crystal & space group & case & method & K$_0$ [GPa] \\
\hline
Co3 Pd2 Si5 & P4/mmm & cell parameters taken from Co$_3$Ni$_2$Si$_5$ & PET-OMat-S (machine-learned potential) & 296 \\
Cd1 O6 V2 & P-31m & - & CHGNet 0.3.0 (machine-learned potential) & 102 \\